{"formula": "orthorhombic perovskite O3PbZr", "sg": "#55", "case": "phosphorus interstitial (P_i)", "xc": "r2SCAN", "QTAIM charge of the P atom with the defect in the +5 charge state [e]": 3.85, "QTAIM charge of the P atom with the defect in the +3 charge state [e]": 2.55, "QTAIM charge of the P atom with the defect in the -1 charge state [e]": -0.21, "QTAIM charge of the P atom with the defect in the -3 charge state [e]": -1.31}
{"formula": "Rh(111) slab, initially bare, with F surface coverage of 24.1 atoms per square nanometre", "case": "removal of one surface atom as RhF3(g), cell area 0.75 nm²", "xc": "rev-vdW-DF2//r2SCAN+rVV10", "remark": "not checked against measurements; a rebuilt layer, which a real surface needn't reach; an upper bound; r2SCAN+rVV10's magnetism here may be an artefact", "energy required for removal at the least strongly held site found, any ligands being taken from the surface [eV]": 3.80}
{"formula": "amorphous In-Ga-Zn oxide (In:Ga:Zn = 2:1:3)", "case": "O atom (bonded to 4 Zn; 3.45 Å from the defect) at an O vacancy (charge +2; the missing O was bonded to 2 In and 2 Zn; nearest metals In at 2.3 Å, In at 2.6 Å, Zn at 2.7 Å, Zn at 3.0 Å and Zn at 3.1 Å)", "xc": "LAK on r2SCAN geometries", "remark": "such values missed their lab check; a learned potential made the glass", "¹⁷O quadrupole coupling C_Q (eQV_zz/h) [MHz]": 2.34}
{"formula": "amorphous Si44O66 (SiOₓ, x = 1.5)", "case": "reaction Si-Si + HCl → Si-Cl + H-Si of one molecule with one Si-Si bond, at one 2.3 Å Si–Si bond selected for a low-lying TS, attacked centre linked to 2 O and 2 Si, leaving centre to 3 O and 1 Si with its back bonds at 107°, 108° and 116° to that bond", "xc": "PBE0-D3(BJ) on r2SCAN+rVV10 geometries", "remark": "the glass is a bond-switching model", "calculated E_LUMO − E_HOMO at Γ for the starting cell without the molecule [eV]": 4.58, "calculated reactant-state energy gap of the cell at the Gamma point (molecule alongside) [eV]": 4.62, "calculated Eg (Γ point, TS) [eV]": 4.60, "calculated Eg(Γ) of the product cell [eV]": 4.66}
{"formula": "a-InGaZnO (In:Ga:Zn = 3:2:1)", "case": "O atom (of a hydroxyl; neighbours Zn at 2.14 Å (which has 5 O), In at 2.18 Å (5 O), In at 2.36 Å (6 O), In at 2.50 Å (6 O); H at 0.978 Å; 0.98 Å from the defect) at interstitial H (charge +1; as a hydroxyl; nearest metals In at 2.3 Å, In at 2.5 Å, In at 2.6 Å, Zn at 2.7 Å and In at 2.8 Å)", "xc": "LAK with a full core hole on r2SCAN geometries", "remark": "such values missed their lab check; a learned potential made the glass", "defect-induced shift of the same atom's O K-edge onset [eV]": 2.10, "O K-edge absorption centroid shift relative to the same atom without the defect [eV]": 0.95}
{"formula": "an extra Be atom in amorphous Ru72B28", "case": "relaxed from the largest voids, mean over sites", "xc": "PBEsol on r2SCAN geometries", "remark": "not checked against measurements; a learned potential made the glass", "E_sol (ref. bulk Be) [eV]": -0.65, "solution energy at the easiest hop's saddle against bulk Be [eV]": 0.70}
{"formula": "monoclinic HfO2", "case": "carbon-scandium pair (C_O–Sc_Hf), charge +1, spin 1, on the O site with 3 Hf at a mean 2.08 Å, about C1 symmetry, nucleus: O with 3 Hf at 2.05 to 2.12 Å, 2.74 Å from the atom with the most spin", "xc": "DD-PBE0 on HSE06 geometries", "remark": "the ground state is unsure", "isotropic part of the ¹⁷O hyperfine tensor [MHz]": -7.63, "anisotropic ¹⁷O hyperfine coupling constant b (A∥ = a + 2b) [MHz]": -3.90, "Voronoi atomic spin population ρ [electrons]": 0.051}
{"formula": "H_i defect in amorphous In-Si-Zn oxide, cation ratio In:Si:Zn = 3:1:2", "case": "site-averaged value", "xc": "HSE06 (relaxed in HSE06)", "remark": "a learned potential made the glass; not checked against measurements", "lowest barrier for a single proton hop to another O in the +1 charge state [eV]": 0.70}
{"formula": "third intermediate in the aqueous cleavage of the Si-N bond of SiF3-NHCH3 (a cluster model of SiCN) by water (helped by H3PO4)", "case": "3 further explicit waters, etchant at 1 mol/L, associative path; at this point: adduct", "xc": "ωB97M-V/SMD//B3LYP-D4", "Wiberg index of the scissile Si–N bond to the leaving group": 0.47, "IAO net charge q(Si) of the central atom [e]": 1.94, "IAO atomic charge on the departing N atom [e]": -0.62}
{"formula": "TaC", "sg": "Fm-3m", "case": "free-standing 1.34 nm thick (100) film, 6 atomic layers, 300 K, current along [011]", "xc": "RPBE on rescaled r2SCAN geometries", "remark": "not checked against measurements", "conductance per unit width in the ballistic limit [G₀/nm]": 16.8, "conductance per unit cross-section in the ballistic limit [×10¹⁵ S/m²]": 0.962, "ballistic conductance per unit area relative to bulk": 0.909, "fraction of bulk conductivity at the same constant scattering time": 0.829}
{"formula": "amorphous In-Ga oxide (In:Ga = 3:1)", "case": "O atom (bonded to 3 In and 1 Ga; 3.30 Å from the defect) at an O vacancy holding two H (charge +2; as one H on metal and a hydroxyl; the missing O was bonded to 3 In and 1 Ga; nearest metals In at 2.1 Å, Ga at 2.2 Å, In at 2.2 Å, In at 2.5 Å and In at 3.4 Å)", "xc": "r2SCAN", "remark": "not checked against measurements; a learned potential made the glass; without the cell's charged background, about 0.2 eV higher per unit of positive charge; with the core hole its sign may differ", "initial-state ΔBE(O 1s) vs. the O mean in the defect-free film [eV]": 0.07, "initial-state O 1s core-level binding energy shift relative to the same atom in the defect-free structure [eV]": 0.28}
{"formula": "ferroelectric o-phase (Pca21) Hf0.5Zr0.5O2 (001) layer between two grounded Mo (110) contacts", "case": "8 cation planes thick, ordered alloy, bcc Mo strained to fit the film, abrupt single-domain model, polarization counted from cubic fluorite, with Mg in place of all the outermost cations and 1 O removed for each outermost cation at its top interface, polarized away from the top interface, planes counted from the interface that the polarization points away from", "xc": "r2SCAN+rVV10", "remark": "not checked against measurements; the film became distorted at an interface", "average cation Bader charge in cation layer 7 [e]": 2.66, "average cation Bader charge in cation layer 8 [e]": 2.30}
{"formula": "ordered Hf0.5Zr0.5O2", "sg": "#7", "case": "carbon substitutional on oxygen (C_O), polar orthorhombic phase, Hf and Zr in alternate (001) planes, charge +3, at a 4-fold site of O, C1 symmetry, atom: the defect's C, with 2 O, 1 Hf and 2 Zr as neighbours", "xc": "r2SCAN", "largest wavenumber from the one-atom partial Hessian (rest of the lattice frozen) [cm⁻¹]": 867, "single-atom vibrational frequency along the axis of intermediate stiffness with all other atoms frozen [cm⁻¹]": 828, "lowest principal Einstein frequency of the atom with the rest of the lattice held fixed [cm⁻¹]": 488}
{"formula": "clean RuO2(110) surface", "case": "ordered monolayer of the phosphonic acid C12H27O3P (R-PO(OH)2 → RPO3H* + H*, R = dodecyl, H* on a surface anion)", "xc": "optB88-vdW on rev-vdW-DF2 geometries", "remark": "this kind of calculation missed its lab check; r2SCAN+rVV10's magnetism here may be an artefact; at one density or more, not every molecule is bonded to the surface; at one density or more, protons moved, so the layer isn't quite the equation's product; at one density or more, without spin, though the layer may be magnetic; at one density or more, a proton has passed between the heads, so the equation gives their average form", "packing density with the lowest energy per molecule among 2.55, 3.4 and 5.1 [molecules/nm²]": 2.55}
{"formula": "nitrogen on the oxygen site near the interface of a-SiO2 on a-InGaZnO4", "case": "z = 2.5 Å into a-InGaZnO4 (z = 0 at interface 1), bonding neighbors: 1 Ga, 1 In, 1 Zn", "xc": "HSE06", "remark": "one site in one model; a metastable level; includes a wider rearrangement of the stack; not converged with the cell's size; this method missed its lab check; includes rebonding", "mass-weighted distortion ΔQ (+1/0) [amu^½ Å]": 26.4}
{"formula": "surface decomposition of AlH2I* to AlHI* + H* on the Al termination of Ni2Al3(10-11)", "xc": "harmonic transition-state theory on r2SCAN+rVV10//rev-vdW-DF2", "remark": "the same calculation in rev-vdW-DF2 missed its lab check on barriers", "log10(k1/s⁻¹), forward step, T = 200 °C": 8.4, "log10(k1/s⁻¹), forward step, T = 300 °C": 9.2, "log10(k1/s⁻¹), forward step, T = 400 °C": 9.7, "log10 of the reverse reaction rate per site in s⁻¹ at unit coverages and 300 °C": 9.3, "log10 of the reaction probability per incident gas molecule at 300 °C": 0.0}